First-principles data

According to r²SCAN+rVV10, Cs2LaIO6 (Fm-3m) has a formation energy from the elements of -1.86 eV/atom.
According to r2SCAN, BiFeS2Cl (Pnma) has a formation energy from the elements of -0.65 eV/atom.
At the HSE06 level, Sr5NbN5 (Pbcm) shows a formation energy from the elements of -0.91 eV/atom.
According to r2SCAN, K3CuO3 (P6_3/m) has a formation energy from the elements of -1.17 eV/atom.
According to r2SCAN, TiFe2Co4Al (P4/mmm) has a formation energy from the elements of -0.35 eV/atom.
At the r2SCAN level, Os3As2P4 (P2/m) shows a formation energy from the elements of -0.49 eV/atom.
According to r2SCAN, Lu2MnPt2 (P4/mbm) has a formation energy from the elements of -1.04 eV/atom.
At the r²SCAN+rVV10 level, K2Be2GeSe (Imm2) shows a formation energy from the elements of -0.39 eV/atom.